Computed values

Compound & Space group & System & Method & Remark & Adsorption energy of F by HSE06 [eV] \\
\hline
LuZnGaO4 & C2/m & (100) surface & the study of adsorption in HSE06 (starting from r2SCAN's structures) & - & 2.313 \\
Ba₄O₁₀Zr₃ (001) & I4/mmm, no. 139 & - & the study of adsorption in HSE06 (starting from r2SCAN's structures) & - & 0.90 \\
Ca₂CdO₄Sr (201) & Cmmm, no. 65 & - & the study of adsorption in HSE06 (starting from r2SCAN's structures) & - & 0.95 \\
C3A (Ca₃Al₂O₆) & I4/mmm, no. 139 & (001) facet, slab: large & the study of adsorption in HSE06 (starting from r2SCAN's structures) & at this coverage & 1.377 \\